Task: estimate the GGA-PBEsol result for Ta₂Pt (No. 140).
Answer: elastic constant C33 517.4 GPa, elastic constant C44 114.3 GPa, Drude plasma energy (mean over directions) 3.594 eV, Drude plasma energy (in the basal plane) 3.426 eV, Drude plasma energy (along c) 3.909 eV and resistivity times mean free path, ρλ (mean over directions) 14.92 10⁻¹⁶ Ω m²

Q: What does GGA-PBEsol give for BaLu2As2 (I4/mmm)?
A: The elastic constant C33 is 61.75 GPa, the elastic constant C44 is 17.07 GPa, the Drude plasma energy (mean over directions) is 3.140 eV, the Drude plasma energy (in the basal plane) is 2.899 eV, the Drude plasma energy (along c) is 3.575 eV and the resistivity times mean free path, ρλ (mean over directions) is 18.43 10⁻¹⁶ Ω m².

Q: What does GGA-PBEsol give for ordered LiCdP₀.₅As₀.₅ (No. 160)?
A: The elastic constant C33 is 109.6 GPa, the elastic constant C44 is 33.78 GPa, the Poisson's ratio (Hill average) is 0.238, the longitudinal speed of sound in a polycrystal is 4.591 km/s, the transverse speed of sound in a polycrystal is 2.691 km/s and the elastic Debye temperature is 331.1 K.

Q: What does GGA-PBEsol give for ordered Mg₀.₅Zn₀.₅RhN (No. 123)?
A: The elastic constant C33 is 650.0 GPa, the elastic constant C44 is 47.18 GPa, the Poisson's ratio (Hill average) is 0.329, the longitudinal speed of sound in a polycrystal is 5.873 km/s, the transverse speed of sound in a polycrystal is 2.965 km/s and the elastic Debye temperature is 434.7 K.

Task: estimate the GGA-PBEsol result for MgYIr₂In₂ (No. 164).
Answer: elastic constant C33 105.9 GPa, elastic constant C44 33.80 GPa, Poisson's ratio (Hill average) 0.377, longitudinal speed of sound in a polycrystal 3.772 km/s, transverse speed of sound in a polycrystal 1.679 km/s and elastic Debye temperature 210.3 K

Task: estimate the GGA-PBEsol result for K₂LiNbO₄ (No. 82).
Answer: elastic constant C33 32.71 GPa, elastic constant C44 17.86 GPa, Poisson's ratio (Hill average) 0.343, longitudinal speed of sound in a polycrystal 4.234 km/s, transverse speed of sound in a polycrystal 2.068 km/s and elastic Debye temperature 273.6 K

Task: estimate the GGA-PBEsol result for Pb4C3Ge (I-42m).
Answer: elastic constant C33 106.0 GPa, elastic constant C44 53.09 GPa, Poisson's ratio (Hill average) 0.271, longitudinal speed of sound in a polycrystal 3.719 km/s, transverse speed of sound in a polycrystal 2.085 km/s and elastic Debye temperature 249.7 K

Q: What does DFT-LDA give for CsIrS₂ (No. 164)?
A: The elastic constant C33 is 147.3 GPa, the elastic constant C44 is 38.27 GPa, the Poisson's ratio (Hill average) is 0.281, the longitudinal speed of sound in a polycrystal is 4.479 km/s, the transverse speed of sound in a polycrystal is 2.473 km/s and the elastic Debye temperature is 295.2 K.

Q: What does HSE give for LaCuSn (No. 186) (remark: doubtful)?
A: The elastic constant C33 is 86.24 GPa, the elastic constant C44 is 48.61 GPa, the Poisson's ratio (Hill average) is 0.226, the longitudinal speed of sound in a polycrystal is 4.282 km/s, the transverse speed of sound in a polycrystal is 2.549 km/s and the elastic Debye temperature is 286.6 K.

Task: estimate the HSE result for Ti4IrPt (P4/mmm).
Answer: elastic constant C33 243.1 GPa, elastic constant C44 123.9 GPa, Poisson's ratio (Hill average) 0.282, longitudinal speed of sound in a polycrystal 5.571 km/s, transverse speed of sound in a polycrystal 3.069 km/s and elastic Debye temperature 409.2 K

Q: What does GGA-PBEsol give for Pb₄CdSnS₆ (No. 164)?
A: The elastic constant C33 is 90.74 GPa, the elastic constant C44 is 39.17 GPa, the Poisson's ratio (Hill average) is 0.307, the longitudinal speed of sound in a polycrystal is 3.768 km/s, the transverse speed of sound in a polycrystal is 1.989 km/s and the elastic Debye temperature is 228.7 K.

Q: What does rVV10 give for Zr3S5Te (P31m)?
A: The elastic constant C33 is 34.56 GPa, the elastic constant C44 is 8.37 GPa, the highest zone-centre vibration of the computed cell is 299.7 cm⁻¹ and the Poisson's ratio (Hill average) is 0.237.

Task: estimate the GGA-PBEsol result for MgGeTe2 (R-3m).
Answer: elastic constant C33 80.34 GPa, elastic constant C44 36.98 GPa, Poisson's ratio (Hill average) 0.255, longitudinal speed of sound in a polycrystal 4.096 km/s, transverse speed of sound in a polycrystal 2.348 km/s and elastic Debye temperature 262.0 K

Q: What does GGA-PBEsol give for Pb₇SSe₅Te (No. 160)?
A: The elastic constant C33 is 75.43 GPa, the elastic constant C44 is 47.84 GPa, the Poisson's ratio (Hill average) is 0.263, the longitudinal speed of sound in a polycrystal is 3.346 km/s, the transverse speed of sound in a polycrystal is 1.896 km/s and the elastic Debye temperature is 205.2 K.

Task: estimate the SG4 result for Zr5Co4Cu (P4/mmm).
Answer: elastic constant C33 220.4 GPa, elastic constant C44 35.90 GPa, Poisson's ratio (Hill average) 0.383, longitudinal speed of sound in a polycrystal 5.115 km/s, transverse speed of sound in a polycrystal 2.225 km/s and elastic Debye temperature 298.6 K

Q: What does rVV10 give for HfTiSe2Te2 (P3m1)?
A: The elastic constant C33 is 40.37 GPa, the elastic constant C44 is 11.23 GPa and the Poisson's ratio (Hill average) is 0.252.